Simulation summary

crystal; case; theory; remark; result
amorphous Si3N4 with 4.3 NH2 and 4.3 NH per nm²; etch step (*N)3SiF + HF(g) + HF(g) → (*N)2SiF2 + *NH + HF(g) (HF breaking the Si-N back bond, with a second HF as the proton's relay), at the Si that starts bonded to F at 1.61, N at 1.74, N at 1.74 and N at 1.75 Å, whose 1.74 Å bond breaks, 1.16 nm² cell; r2SCAN+rVV10; "not checked against measurements; a proton is already shared or passed in the adsorbed state; one patch of a glass that a learned potential made; one site of one small amorphous model; the surface is metastable, as it has a lower form"; co-adsorption energy of both molecules before reaction (negative if bound) -1.83 eV
α-cristobalite SiO2(101) with 4.9 single silanols per nm²; "etch step (*O)3SiF + HF(g) + H2O(g) → (*O)2SiF2 + *OH + H2O(g) (HF breaking the Si-O back bond, with H2O as the proton's relay; biaxially strained by -2%), 1.57 nm² cell"; HSE06-D3(BJ)//r2SCAN+rVV10; not checked against measurements; "co-adsorption energy of both molecules before reaction (negative if bound) -1.26 eV; reaction energy (from the separated reactants to the separated products) 0.34 eV; reaction energy (from the separated reactants to the separated products, at the best site found) -0.32 eV; reaction energy (from the separated reactants to the adsorbed products, before desorption) -0.35 eV"